* Mo₄Ni₃ (space group P6/mmm, No. 191): EAM (force field) elastic stiffness coefficient c44 57.76 GPa, Poisson's ratio (Voigt–Reuss–Hill average) 0.292
* MgIrZn₂ (space group I4̄m2, No. 119): PET-MAD-S 1.6 (machine-learned potential) elastic stiffness coefficient c44 78.37 GPa, Poisson's ratio (Voigt–Reuss–Hill average) 0.297, longitudinal sound velocity vl (polycrystalline) 4.484 km/s, polycrystalline transverse sound velocity 2.409 km/s, θD from elastic constants 329.5 K
* CaGa2SnO6 (space group R-3): HISS elastic stiffness coefficient c44 39.17 GPa, maximum phonon frequency at Γ (simulation cell) 654.1 cm^-1, Poisson's ratio (Voigt–Reuss–Hill average) 0.279, longitudinal sound velocity vl (polycrystalline) 6.496 km/s, polycrystalline transverse sound velocity 3.594 km/s, θD from elastic constants 510.5 K
* RbYTlInI6 (space group R3): PET-MAD-S 1.6 (machine-learned potential) elastic stiffness coefficient c44 4.17 GPa, maximum phonon frequency at Γ (simulation cell) 145.6 cm^-1, formation energy referenced to the R3 phases of RbYIn₂I₆ and RbYTl₂I₆ 0.811 meV per atom, Poisson's ratio (Voigt–Reuss–Hill average) 0.420, longitudinal sound velocity vl (polycrystalline) 1.697 km/s, polycrystalline transverse sound velocity 0.631 km/s
* Ti₇Co₆ (space group R3̄m, No. 166): SevenNet-0 (machine-learned potential) elastic stiffness coefficient c44 16.87 GPa, Poisson's ratio (Voigt–Reuss–Hill average) 0.405, longitudinal sound velocity vl (polycrystalline) 5.611 km/s, polycrystalline transverse sound velocity 2.242 km/s, θD from elastic constants 317.5 K
* K4InCl5 (space group I4/m): PET-OMAD-S (machine-learned potential) elastic stiffness coefficient c44 5.37 GPa, maximum phonon frequency at Γ (simulation cell) 140.4 cm^-1, Poisson's ratio (Voigt–Reuss–Hill average) 0.299, longitudinal sound velocity vl (polycrystalline) 3.556 km/s, polycrystalline transverse sound velocity 1.903 km/s, θD from elastic constants 202.5 K
* Ni₂CuAl₂ (space group P3m1, No. 156): SevenNet-l3i5 (machine-learned potential) elastic stiffness coefficient c44 39.62 GPa, Poisson's ratio (Voigt–Reuss–Hill average) 0.356, longitudinal sound velocity vl (polycrystalline) 5.936 km/s, polycrystalline transverse sound velocity 2.804 km/s, θD from elastic constants 394.8 K
* LiRhS₂ (space group P3̄m1, No. 164): MACE-MPA-0 (machine-learned potential) elastic stiffness coefficient c44 27.31 GPa, Poisson's ratio (Voigt–Reuss–Hill average) 0.281, longitudinal sound velocity vl (polycrystalline) 5.176 km/s, polycrystalline transverse sound velocity 2.854 km/s, θD from elastic constants 374.5 K
* Sc₂RhZn (space group P4/mmm, No. 123): PET-OMat-S (machine-learned potential) elastic stiffness coefficient c44 55.33 GPa, Poisson's ratio (Voigt–Reuss–Hill average) 0.307, longitudinal sound velocity vl (polycrystalline) 5.079 km/s, polycrystalline transverse sound velocity 2.679 km/s, θD from elastic constants 341.6 K
* MgZrSb2 (space group P-3m1): PET-OMat-S (machine-learned potential) elastic stiffness coefficient c44 47.05 GPa, Poisson's ratio (Voigt–Reuss–Hill average) 0.319, longitudinal sound velocity vl (polycrystalline) 4.027 km/s, polycrystalline transverse sound velocity 2.078 km/s, θD from elastic constants 234.3 K
* TaNb₄Mo₅ (space group P4/mmm, No. 123): SevenNet-l3i5 (machine-learned potential) elastic stiffness coefficient c44 41.35 GPa, Poisson's ratio (Voigt–Reuss–Hill average) 0.407, longitudinal sound velocity vl (polycrystalline) 5.285 km/s, polycrystalline transverse sound velocity 2.094 km/s, θD from elastic constants 274.5 K
* InVO₄ (space group I4₁/a, No. 88): PBEsol elastic stiffness coefficient c44 30.25 GPa, Poisson's ratio (Voigt–Reuss–Hill average) 0.390, longitudinal sound velocity vl (polycrystalline) 6.037 km/s, polycrystalline transverse sound velocity 2.567 km/s, θD from elastic constants 389.4 K